First-principles data

We ran DFT-r2SCAN on chalcopyrite MgSnP2 and found that its calculated E_g is 1.76 eV.